Calculated properties

tetragonal Mg3TiCu2 [No. 129] by r²SCAN => ΔEf -0.07 eV/atom
cubic Sr2MnGeO6 [No. 225] by r²SCAN => mass per unit volume 6.03 g/cm³, formation energy ΔEcp relative to the most competing phases 63 meV atom⁻¹, E_coh per atom 5.29 eV/atom
rhombohedral Li2Cu5S5 [No. 160], spin-unpolarized by r²SCAN => calculated electronic band gap 0.00 eV
Li3VO4 [Pmn21] by GGA-PBE => mass per unit volume 2.59 g/cm³, E_coh per atom 5.23 eV/atom